When wurtzite-type GaN with beryllium substituted on 8.33% and tin on 8.33% of the cation sites (σ = 0, monodomain, single SQS configuration, Ga₄₀Be₄Sn₄N₄₈) is calculated with LDA (remark: not checked against measurements), the piezoelectric constant e33 is 0.85 C m⁻², the piezoelectric constant e31 is -0.48 C m⁻², the piezoelectric constant e15 is -0.32 C m⁻² and the e31,f is -0.70 C m⁻².
When wurtzite AlN with 4.17% Yb on the cation sublattice (σ = 0, monodomain, single SQS configuration, Al₄₆Yb₂N₄₈) is calculated with HSE06 (remark: not checked against measurements), the piezoelectric constant e33 is 1.61 C m⁻², the piezoelectric constant e31 is -0.62 C m⁻², the piezoelectric constant e15 is -0.33 C m⁻² and the e31,f is -1.15 C m⁻².
We ran HSE06 on polar Pca2₁ HfO₂ containing Co on 3.12% of cation sites together with compensating O-site vacancies on 1.56% of O sites (σ = 0, Hf₃₁CoO₆₃ SQS (one configuration), monodomain, direction 1 = longest axis, direction 3 = +P defined from the fluorite structure) (remark: not checked against measurements) and found that its piezoelectric constant e33 is -1.19 C m⁻², its piezoelectric constant e31 is -1.77 C m⁻², its piezoelectric constant e32 is -1.42 C m⁻², its piezoelectric constant e15 is -0.30 C m⁻² and its piezoelectric constant e24 is 0.50 C m⁻².
When wurtzite GaN with 41.7% Sc on the cation sublattice ((0001) film, +3% epitaxial strain, one Ga₂₈Sc₂₀N₄₈ SQS supercell, single-domain state) is calculated with r²SCAN+rVV10 (remark: not checked against measurements), the piezoelectric constant e33 is 3.36 C m⁻², the piezoelectric constant e31 is -0.50 C m⁻², the piezoelectric constant e15 is -0.09 C m⁻² and the e31,f is -3.39 C m⁻².
We ran HSE06 on wurtzite AlN with 50% Lu on the cation sublattice (σ = 0, monodomain, single SQS configuration, Al₂₄Lu₂₄N₄₈) (remark: not checked against measurements) and found that its piezoelectric constant e33 is 2.74 C m⁻², its piezoelectric constant e31 is -0.66 C m⁻², its piezoelectric constant e15 is -0.16 C m⁻² and its e31,f is -2.67 C m⁻².
We ran PBEsol on wurtzite AlN with 16.7% B on the cation sublattice ((0001) film, +3% epitaxial strain, one Al₄₀B₈N₄₈ SQS supercell, single-domain state) (remark: not checked against measurements) and found that its piezoelectric constant e33 is 2.38 C m⁻², its piezoelectric constant e31 is -0.16 C m⁻², its piezoelectric constant e15 is 0.02 C m⁻² and its e31,f is -1.02 C m⁻².
We ran r2SCAN on wurtzite AlN with Zn on 25% of the cation sites and Si on 25% of the cation sites (stress-free, one quasi-random Al24Zn12Si12N48 cell, single domain) (remark: not checked against measurements) and found that its piezoelectric constant e33 is 1.04 C m⁻², its piezoelectric constant e31 is -0.44 C m⁻², its piezoelectric constant e15 is -0.28 C m⁻² and its e31,f is -0.71 C m⁻².
When wurtzite AlN with 27.1% Sc on the cation sublattice ((0001) film, 0% epitaxial strain, one Al₃₅Sc₁₃N₄₈ SQS supercell, single-domain state) is calculated with r²SCAN+rVV10 (remark: not checked against measurements), the piezoelectric constant e33 is 2.24 C m⁻², the piezoelectric constant e31 is -0.72 C m⁻², the piezoelectric constant e15 is -0.26 C m⁻² and the e31,f is -1.94 C m⁻².